r²SCAN run on Cu with Ti in solid solution finished: slope of the stacking-fault energy = 0.781 mJ/m² per at.%, stacking-fault energy of the pure metal = 51.074 mJ/m², volume added per dissolved atom = 5.157 Å³
r²SCAN run on Y in Ru finished: slope of the stacking-fault energy = -43.984 mJ/m² per at.%, stacking-fault energy of the pure metal = 702.062 mJ/m², volume added per dissolved atom = 9.905 Å³
r²SCAN run on Ru with Tc in solid solution finished: slope of the stacking-fault energy = 0.334 mJ/m² per at.%, stacking-fault energy of the pure metal = 702.062 mJ/m², volume added per dissolved atom = 0.577 Å³
r²SCAN run on Nb in Ru finished: slope of the stacking-fault energy = -14.332 mJ/m² per at.%, stacking-fault energy of the pure metal = 702.062 mJ/m², volume added per dissolved atom = 4.008 Å³
r²SCAN run on Au with Ca in solid solution finished: slope of the stacking-fault energy = -2.310 mJ/m² per at.%, stacking-fault energy of the pure metal = 32.428 mJ/m², volume added per dissolved atom = 7.262 Å³
r²SCAN run on Cu with As in solid solution finished: slope of the stacking-fault energy = -7.834 mJ/m² per at.%, stacking-fault energy of the pure metal = 51.074 mJ/m², volume added per dissolved atom = 5.120 Å³
r²SCAN run on Cu with Nb in solid solution finished: slope of the stacking-fault energy = -1.696 mJ/m² per at.%, stacking-fault energy of the pure metal = 51.074 mJ/m², volume added per dissolved atom = 8.153 Å³
r²SCAN run on Au with In in solid solution finished: slope of the stacking-fault energy = -3.580 mJ/m² per at.%, stacking-fault energy of the pure metal = 32.428 mJ/m², volume added per dissolved atom = 3.155 Å³